Simulation summary

| Formula | Space group | Method | Remark | Calculated energy band gap [eV] |
|---|---|---|---|---|
| NiPd(BO3)2 | R-3 | r2SCAN+U | - | 1.93 |
| C17H16N2O4S | P-1 | HSE06 | - | 2.79 |
| KAg2PSe4 | I-42m | HSE06 | - | 1.23 |
| ScTiPd6 | P4/mmm | r²SCAN | - | 0.00 |
| Sr3ScRu2O9 | P-3m1 | HSE06 | - | 0.00 |
| Rb3Nd2TbTe6 | C2/m | HSE06 | 4f levels left out | 1.91 |
| CaPd12Sn3 | P4/mmm | r²SCAN | - | 0.00 |
| KSr2YBr8 | P2/m | HSE06 | - | 5.34 |
| K2USe3 | C2/m | HSE06 | - | 2.18 |
| Tl2AcS8 | C2/m | r2SCAN+rVV10 | - | 0.00 |
| ZrTaC2 | P4/mmm | r²SCAN | - | 0.00 |
| lanthanum pentaphosphide | P2_1/m | HSE06 | - | 0.45 |
| HgCdS2 | R-3m | r2SCAN+rVV10 | - | 1.07 |
| TlTaOBr2Cl2 | C2 | HSE06 | - | 2.35 |
| NaP3O8 | C2/m | HSE06 | - | 6.66 |
| Bi2MgSnO6 | P2_1/c | HSE06 | - | 4.04 |
| FeTi4(PO4)6 | C2 | HSE06 | - | 2.92 |
| Na2CrMoO4 | P2/m | HSE06 | - | 3.00 |
| MgRh4Zn3 | R-3m | r²SCAN | - | 0.00 |
| Ba2InGa3Ge4 | P-4m2 | HSE06 | - | 0.00 |
| La2OSe2 | Cmc21 | HSE06 | - | 2.77 |
| Fr3AuCl2 | Immm | HSE06 | - | 3.41 |
| LiTlFeBr4 | I-4 | HSE06 | - | 3.58 |
| CaCd5Cl12 | C2/m | HSE06 | - | 5.09 |